Computed values

first transition state in the aqueous cleavage of the Si-O bond of Si(OH)2F-OH by OH⁻, 3 further explicit waters, etchant at 1 mol/L, associative path; at this point: Si-O forms by ωB97M-V/SMD//B3LYP-D4 => Wiberg bond order (WBO) of the silicon–oxygen bond to the leaving group 0.79, IAO atomic charge at the Si centre 1.97 e, IAO partial charge of the leaving oxygen atom -0.94 e, WBI of the forming Si–O bond 0.13
second transition state in the aqueous cleavage of the Si-O bond of Si(C(CH3)3)(OH)2-OSiH3 (a cluster model of a low-k film or a silane's monolayer) by water, 3 further explicit waters, in pure water, associative path; at this point: Si-O breaks and H transfer by ωB97M-V/SMD//B3LYP-D4 => Wiberg bond order (WBO) of the silicon–oxygen bond to the leaving group 0.42, IAO atomic charge at the Si centre 1.75 e, IAO partial charge of the leaving oxygen atom -0.94 e
second intermediate in the cleavage of the Si–O bond of the SiO2 cluster model SiF3-OSiH3 by OH⁻ in aqueous solution, 4 further explicit waters, etchant at 1 mol/L, associative path; at this point: adduct by ωB97M-V/SMD//B3LYP-D4 => Wiberg bond order (WBO) of the silicon–oxygen bond to the leaving group 0.54, IAO atomic charge at the Si centre 1.93 e, IAO partial charge of the leaving oxygen atom -1.01 e
first transition state in the aqueous cleavage of the Si-O bond of Si(OH)2-O in the ring Si(OH)2O(SiH2O)4 (a cluster model of SiO2) by OH⁻ with N(CH3)4⁺, 3 further explicit waters, etchant at 1 mol/L, its parts already together, associative path; at this point: Si-O forms and H transfer by ωB97M-V/SMD//B3LYP-D4 => Wiberg bond order (WBO) of the silicon–oxygen bond to the leaving group 0.63, IAO atomic charge at the Si centre 1.89 e, IAO partial charge of the leaving oxygen atom -1.02 e, WBI of the forming Si–O bond 0.19
first transition state in the aqueous cleavage of the Si-O bond of SiF3-OPO(OH)2 (a cluster model of phosphosilicate glass) by H3PO4, 3 further explicit waters, etchant at 1 mol/L, associative path; at this point: Si-O forms by ωB97M-V/SMD//B3LYP-D4 => Wiberg bond order (WBO) of the silicon–oxygen bond to the leaving group 0.73, IAO atomic charge at the Si centre 2.09 e, IAO partial charge of the leaving oxygen atom -0.98 e, WBI of the forming Si–O bond 0.20
second intermediate in the aqueous cleavage of the Si-O bond of Si(OH)3-OAs(OH)2 (a cluster model of arsenic-doped oxide) by HF with HCl, 3 further explicit waters, etchant at 1 mol/L, its parts already together, associative path; at this point: adduct by ωB97M-V/SMD//B3LYP-D4 => Wiberg bond order (WBO) of the silicon–oxygen bond to the leaving group 0.55, IAO atomic charge at the Si centre 1.93 e, IAO partial charge of the leaving oxygen atom -0.80 e, Wiberg bond order (WBO) of the new silicon–fluorine bond 0.52
transition state 3 in the aqueous-phase Si–O scission of the SiO2 model cluster Si(OH)3-OSi(OH)3 by HF, 1 further explicit water, etchant at 1 mol/L, associative path; at this point: 2 H transfers by ωB97M-V/SMD//B3LYP-D4 => Wiberg bond order (WBO) of the silicon–oxygen bond to the leaving group 0.52, IAO atomic charge at the Si centre 1.92 e, IAO partial charge of the leaving oxygen atom -1.04 e
transition state 3 in the aqueous-phase Si–O scission of the SiO2 model cluster Si(OH)2F-OSiH3 by H3PO4, no further explicit waters, etchant at 1 mol/L, associative path; at this point: Si-O breaks by ωB97M-V/SMD//B3LYP-D4 => Wiberg bond order (WBO) of the silicon–oxygen bond to the leaving group 0.25, IAO atomic charge at the Si centre 1.97 e, IAO partial charge of the leaving oxygen atom -0.85 e